DFT-r2SCAN gives YbFe2Ge2 in I4/mmm a net spin moment of 1.11 μB/atom.
DFT-r2SCAN predicts that AlPt$_8$Pd$_4$Ni in No. 166 has a maximum atomic magnetic moment μ$_{max}$ of 1.18 μ_B, a J$_s$ of 0.00 T, an abs((N_↑ − N_↓)/(N_↑ + N_↓)) at E$_F$ of 0.00 % and an energetic preference for ferromagnetism over the lowest-lying alternative ordering of -5 meV per magnetic atom.
DFT-r2SCAN gives La3Tm2Ru2 in C2/c a density of 8.26 g/cc, an energy above the convex hull of competing phases of 23 meV/atom and an electronic density of states at the Fermi level N(E$_F$) of 0.89 per eV per atom.
DFT-r2SCAN predicts that NiSn2 in Cmce has an enthalpy of formation of -0.09 eV/atom.
DFT-r2SCAN gives MnSb$_2$O$_6$ in No. 136 a bulk elastic modulus of 192 GPa.
DFT-HSE06 predicts that Ti$_2$Sr$_4$GeO$_{10}$ in No. 139 has a calculated smallest valence-to-conduction band separation at the same k-point of 3.85 eV, a calculated E$_g$^SOC of 3.34 eV, a density of 5.40 g/cc and an energy above the convex hull of competing phases of 47 meV/atom.
DFT-r2SCAN predicts that Na26Nb7O32Sc in P1, No. 1 has a bulk elastic modulus of 72 GPa.
r2SCAN+rVV10 gives YTbSb$_2$ in No. 123 a mean atomic volume of 29.6 Å³ per atom.
DFT-r2SCAN predicts that Nd$_4$C$_3$O$_4$ in No. 2 has an enthalpy of formation of -2.23 eV/atom.
DFT-r2SCAN predicts that the Li$_6$Na$_2$KSb$_3$ (101) surface in No. 71 has a VBM depth below vacuum of 2.48 eV.
DFT-r2SCAN gives Zn6Sc5N9 in R-3m a density of 5.43 g/cc and an energy above the convex hull of competing phases of 10 meV/atom.
DFT-r2SCAN predicts that Sm3Er2Pt2Pb in I-42m has a modulus of elasticity in shear of 23 GPa and a Young modulus of 63 GPa.